Simulation summary

Calculations on SrV2O5 (Pmmn, orthorhombic) (temperature: 300, mass of: Sr, mass: 40.0) with Boltzmann equation in r2SCAN+U, with Sr's mass set to 40 (remark: without scattering by spins) yield a κl,avg (300 K, BTE, r2SCAN+U, mass of one element modified) of 8.26 W/(m K), a lattice thermal conductivity along the most conductive direction at room temperature from the Boltzmann transport equation (r2SCAN+U, atomic mass of one element changed) of 11.84 W/(m K), a lattice thermal conductivity along the least conductive direction at room temperature (BTE, r2SCAN+U, atomic mass of one element modified) of 4.66 W/(m K), a ratio of highest to lowest directional lattice thermal conductivity at room temperature from the Boltzmann transport equation with r2SCAN+U and a modified atomic mass for one element of 2.54, an average κL without isotope scattering at room temperature (r2SCAN+U BTE, one element's mass changed) of 8.29 W/(m K) and an a-axis lattice thermal conductivity at room temperature (BTE, r2SCAN+U, atomic mass of one element modified) of 11.84 W/(m K).
With Boltzmann equation in r2SCAN+U, with Cu's mass set to 300, we obtain for Sr3CuMnO6 (C2/c, monoclinic) (temperature: 300, mass of: Cu, mass: 300.0) (remark: without scattering by spins) a κl,avg (300 K, BTE, r2SCAN+U, mass of one element modified) of 4.13 W/(m K), a lattice thermal conductivity along the most conductive direction at room temperature from the Boltzmann transport equation (r2SCAN+U, atomic mass of one element changed) of 5.53 W/(m K), a lattice thermal conductivity along the least conductive direction at room temperature (BTE, r2SCAN+U, atomic mass of one element modified) of 3.04 W/(m K), a ratio of highest to lowest directional lattice thermal conductivity at room temperature from the Boltzmann transport equation with r2SCAN+U and a modified atomic mass for one element of 1.82, an average κL without isotope scattering at room temperature (r2SCAN+U BTE, one element's mass changed) of 4.19 W/(m K) and an a-axis lattice thermal conductivity at room temperature (BTE, r2SCAN+U, atomic mass of one element modified) of 4.62 W/(m K).
With Boltzmann equation in r2SCAN+U, with Cu's mass set to 300, we obtain for Cu11Mn13O32 (R3, rhombohedral) (temperature: 300, grain: 50, mass of: Cu, mass: 300.0) (remark: without scattering by spins) a κl,avg (300 K, BTE, r2SCAN+U, mass of one element modified) of 1.75 W/(m K), a lattice thermal conductivity along the most conductive direction at room temperature from the Boltzmann transport equation (r2SCAN+U, atomic mass of one element changed) of 1.87 W/(m K), a lattice thermal conductivity along the least conductive direction at room temperature (BTE, r2SCAN+U, atomic mass of one element modified) of 1.69 W/(m K), a ratio of highest to lowest directional lattice thermal conductivity at room temperature from the Boltzmann transport equation with r2SCAN+U and a modified atomic mass for one element of 1.11, an average κL without isotope scattering at room temperature (r2SCAN+U BTE, one element's mass changed) of 1.76 W/(m K) and an a-axis lattice thermal conductivity at room temperature (BTE, r2SCAN+U, atomic mass of one element modified) of 1.69 W/(m K).
With Boltzmann equation in r2SCAN+U, with Y's mass set to 157.2, we obtain for Gd3YV4O16 (C222, orthorhombic) (temperature: 300, grain: 20, mass of: Y, mass: 157.2) (remark: without scattering by spins) a κl,avg (300 K, BTE, r2SCAN+U, mass of one element modified) of 6.88 W/(m K), a lattice thermal conductivity along the most conductive direction at room temperature from the Boltzmann transport equation (r2SCAN+U, atomic mass of one element changed) of 7.58 W/(m K), a lattice thermal conductivity along the least conductive direction at room temperature (BTE, r2SCAN+U, atomic mass of one element modified) of 6.42 W/(m K), a ratio of highest to lowest directional lattice thermal conductivity at room temperature from the Boltzmann transport equation with r2SCAN+U and a modified atomic mass for one element of 1.18, an average κL without isotope scattering at room temperature (r2SCAN+U BTE, one element's mass changed) of 6.90 W/(m K) and an a-axis lattice thermal conductivity at room temperature (BTE, r2SCAN+U, atomic mass of one element modified) of 7.58 W/(m K).
With Boltzmann equation in r2SCAN+U, with Ag's mass set to 300, we obtain for 2H-silver ferrite (P6_3/mmc, hexagonal) (temperature: 300, mass of: Ag, mass: 300.0) (remark: without scattering by spins) a κl,avg (300 K, BTE, r2SCAN+U, mass of one element modified) of 19.14 W/(m K), a lattice thermal conductivity along the most conductive direction at room temperature from the Boltzmann transport equation (r2SCAN+U, atomic mass of one element changed) of 21.75 W/(m K), a lattice thermal conductivity along the least conductive direction at room temperature (BTE, r2SCAN+U, atomic mass of one element modified) of 17.83 W/(m K), a ratio of highest to lowest directional lattice thermal conductivity at room temperature from the Boltzmann transport equation with r2SCAN+U and a modified atomic mass for one element of 1.22, an average κL without isotope scattering at room temperature (r2SCAN+U BTE, one element's mass changed) of 19.46 W/(m K) and an a-axis lattice thermal conductivity at room temperature (BTE, r2SCAN+U, atomic mass of one element modified) of 17.83 W/(m K).
Calculations on Mg2VCl6 (C2/m, monoclinic) (temperature: 300, mass of: V, mass: 24.3) with Boltzmann equation in r2SCAN+U+rVV10, with V's mass set to 24.3 (remark: without scattering by spins) yield a κl,avg (300 K, BTE, r2SCAN+U, mass of one element modified) of 7.95 W/(m K), a lattice thermal conductivity along the most conductive direction at room temperature from the Boltzmann transport equation (r2SCAN+U, atomic mass of one element changed) of 11.61 W/(m K), a lattice thermal conductivity along the least conductive direction at room temperature (BTE, r2SCAN+U, atomic mass of one element modified) of 1.28 W/(m K), an average κL without isotope scattering at room temperature (r2SCAN+U BTE, one element's mass changed) of 8.12 W/(m K), an a-axis lattice thermal conductivity at room temperature (BTE, r2SCAN+U, atomic mass of one element modified) of 5.60 W/(m K) and a b-axis lattice thermal conductivity κl at room temperature from Boltzmann transport theory in r2SCAN+U, with one element assigned a different mass of 11.61 W/(m K).
With Boltzmann equation in r2SCAN+U, with Er's mass set to 88.9, we obtain for ErCrTeO6 (P-31c, trigonal) (temperature: 300, mass of: Er, mass: 88.9) (remark: without scattering by spins) a κl,avg (300 K, BTE, r2SCAN+U, mass of one element modified) of 13.30 W/(m K), a lattice thermal conductivity along the most conductive direction at room temperature from the Boltzmann transport equation (r2SCAN+U, atomic mass of one element changed) of 14.82 W/(m K), a lattice thermal conductivity along the least conductive direction at room temperature (BTE, r2SCAN+U, atomic mass of one element modified) of 10.25 W/(m K), a ratio of highest to lowest directional lattice thermal conductivity at room temperature from the Boltzmann transport equation with r2SCAN+U and a modified atomic mass for one element of 1.45, an average κL without isotope scattering at room temperature (r2SCAN+U BTE, one element's mass changed) of 13.46 W/(m K) and an a-axis lattice thermal conductivity at room temperature (BTE, r2SCAN+U, atomic mass of one element modified) of 14.82 W/(m K).
Calculations on MgNi4O8 (R-3m, rhombohedral) (temperature: 300, mass of: O, mass: 48.0) with Boltzmann equation in r2SCAN+U, with O's mass set to 48 (remark: without scattering by spins) yield a κl,avg (300 K, BTE, r2SCAN+U, mass of one element modified) of 20.50 W/(m K), a lattice thermal conductivity along the most conductive direction at room temperature from the Boltzmann transport equation (r2SCAN+U, atomic mass of one element changed) of 27.49 W/(m K), a lattice thermal conductivity along the least conductive direction at room temperature (BTE, r2SCAN+U, atomic mass of one element modified) of 6.53 W/(m K), a ratio of highest to lowest directional lattice thermal conductivity at room temperature from the Boltzmann transport equation with r2SCAN+U and a modified atomic mass for one element of 4.21, an average κL without isotope scattering at room temperature (r2SCAN+U BTE, one element's mass changed) of 20.94 W/(m K) and an a-axis lattice thermal conductivity at room temperature (BTE, r2SCAN+U, atomic mass of one element modified) of 27.49 W/(m K).
With Boltzmann equation in r2SCAN+U, with La's mass set to 88.9, we obtain for LaMoO3 (Pnma, orthorhombic) (temperature: 300, mass of: La, mass: 88.9) (remark: without scattering by spins) a κl,avg (300 K, BTE, r2SCAN+U, mass of one element modified) of 5.63 W/(m K), a lattice thermal conductivity along the most conductive direction at room temperature from the Boltzmann transport equation (r2SCAN+U, atomic mass of one element changed) of 5.79 W/(m K), a lattice thermal conductivity along the least conductive direction at room temperature (BTE, r2SCAN+U, atomic mass of one element modified) of 5.38 W/(m K), a ratio of highest to lowest directional lattice thermal conductivity at room temperature from the Boltzmann transport equation with r2SCAN+U and a modified atomic mass for one element of 1.07, an average κL without isotope scattering at room temperature (r2SCAN+U BTE, one element's mass changed) of 5.68 W/(m K) and an a-axis lattice thermal conductivity at room temperature (BTE, r2SCAN+U, atomic mass of one element modified) of 5.72 W/(m K).